* Ta3NTe3 [P63/m]: r²SCAN density 10.69 g/cm^3, energy relative to competing phases 364 meV/atom, cohesive energy per atom 5.39 eV/atom, D(EF) 0.29 per eV per atom
* MgAl2GeAs4 [I-4]: r2SCAN+rVV10 density 3.98 g/cm^3, energy relative to competing phases 34 meV/atom, cohesive energy per atom 3.65 eV/atom
* ThFeP2 [P4/nmm]: r²SCAN density 8.03 g/cm^3, energy relative to competing phases 138 meV/atom, cohesive energy per atom 5.31 eV/atom, D(EF) 0.68 per eV per atom
* Nb2S4IBr3 [Cm]: r2SCAN+D4 density 4.53 g/cm^3
* CaGeN2 [P212121]: r²SCAN density 4.48 g/cm^3, cohesive energy per atom 4.69 eV/atom
* BaIrIn2Pb2 [Pmma]: r²SCAN density 9.72 g/cm^3, energy relative to competing phases 44 meV/atom, cohesive energy per atom 3.69 eV/atom, D(EF) 0.29 per eV per atom
* GaAl(PO4)2 [C2]: r²SCAN density 2.78 g/cm^3, energy relative to competing phases 8 meV/atom, cohesive energy per atom 5.57 eV/atom
* InAlP2Se8 [P222]: optB86b-vdW density 3.94 g/cm^3
* Sr3SbAs [R-3]: r²SCAN density 3.75 g/cm^3, energy relative to competing phases 58 meV/atom, cohesive energy per atom 3.40 eV/atom
* EuCl5 [Cmmm]: r2SCAN+rVV10 density 3.31 g/cm^3, energy relative to competing phases 114 meV/atom, cohesive energy per atom 3.05 eV/atom, D(EF) 1.05 per eV per atom
* orthorhombic InS [Pnnm]: optB86b-vdW density 5.18 g/cm^3, energy relative to competing phases -19 meV/atom; vs observed: density 5.18 g/cm³
* BaMgPt2 [I4/mcm]: r²SCAN density 9.95 g/cm^3, cohesive energy per atom 4.25 eV/atom, D(EF) 0.051 per eV per atom
* NbO [Pm-3m]: r²SCAN density 7.23 g/cm^3, energy relative to competing phases -51 meV/atom, cohesive energy per atom 6.85 eV/atom, D(EF) 0.35 per eV per atom; vs observed: density 7.3 g/cm³ (cubic, theoretical density), cohesive energy 7.3 eV per atom (heat of atomization of crystalline solid)
* RbCaIrH6 [F-43m]: r²SCAN density 4.65 g/cm^3, cohesive energy per atom 3.20 eV/atom
* CsPSe3 [C2/c]: r2SCAN+rVV10 density 4.06 g/cm^3, energy relative to competing phases 62 meV/atom, cohesive energy per atom 3.10 eV/atom
* NaBaPdH3 [P63/mmc]: r²SCAN density 4.64 g/cm^3, energy relative to competing phases -8 meV/atom, cohesive energy per atom 2.88 eV/atom
* SiTeSe [Cc]: r2SCAN+rVV10 density 4.40 g/cm^3, energy relative to competing phases 20 meV/atom, cohesive energy per atom 3.61 eV/atom
* BaPd2Sn [P63/mmc]: r²SCAN density 7.48 g/cm^3, energy relative to competing phases 25 meV/atom, cohesive energy per atom 4.11 eV/atom, D(EF) 0.58 per eV per atom
* HfCd [P4/nmm]: r²SCAN density 11.34 g/cm^3, energy relative to competing phases -13 meV/atom, cohesive energy per atom 3.81 eV/atom, D(EF) 0.50 per eV per atom
* β-Cu2HgI4: r2SCAN+D4 density 6.08 g/cm^3, energy relative to competing phases 6 meV/atom; vs observed: density 6.116 g/cm³ (tetragonal (red))
* Pd9Hg2Pb [I4mm]: r²SCAN density 13.25 g/cm^3, energy relative to competing phases 17 meV/atom, cohesive energy per atom 3.59 eV/atom, D(EF) 0.87 per eV per atom
* Rb3Au7 [Cmmm]: r²SCAN density 9.85 g/cm^3, energy relative to competing phases -24 meV/atom, cohesive energy per atom 2.93 eV/atom, D(EF) 0.21 per eV per atom
* Ba6Pb2Bi [I4mm]: PBEsol density 5.93 g/cm^3, D(EF) 0.51 per eV per atom
* NaPb2BiS4 [P4/nmm]: r2SCAN+rVV10 density 6.41 g/cm^3, energy relative to competing phases 48 meV/atom, cohesive energy per atom 3.51 eV/atom, D(EF) 0.04 per eV per atom
* Li3PO2S2 [P21/c]: r²SCAN density 2.20 g/cm^3, energy relative to competing phases 17 meV/atom, cohesive energy per atom 4.28 eV/atom
* BaNi2B2C2 [I4/mmm]: PBE density 5.62 g/cm^3, energy relative to competing phases 148 meV/atom, cohesive energy per atom 5.76 eV/atom, D(EF) 0.30 per eV per atom
* Zr6PtBi2 [P-62m]: r²SCAN density 9.40 g/cm^3, energy relative to competing phases -55 meV/atom, cohesive energy per atom 5.54 eV/atom, D(EF) 0.63 per eV per atom
* Cs2PdF6 [Fm-3m]: r²SCAN density 4.42 g/cm^3, energy relative to competing phases -70 meV/atom, cohesive energy per atom 3.55 eV/atom
* Li3MgF2 [R-3m]: r2SCAN+rVV10 density 1.82 g/cm^3, energy relative to competing phases 290 meV/atom, cohesive energy per atom 3.27 eV/atom, D(EF) 0.09 per eV per atom
* LiAu3S2 [Cccm]: r2SCAN+rVV10 density 8.45 g/cm^3, energy relative to competing phases 57 meV/atom, cohesive energy per atom 3.57 eV/atom
* KNaPb2O3 [C2]: r²SCAN density 6.40 g/cm^3, cohesive energy per atom 3.68 eV/atom
* Na2Si2O5 [Pbcn]: r2SCAN+rVV10 density 2.54 g/cm^3, energy relative to competing phases 8 meV/atom, cohesive energy per atom 5.65 eV/atom; vs observed: density 2.48 g/cm³ (α, high-temperature orthorhombic)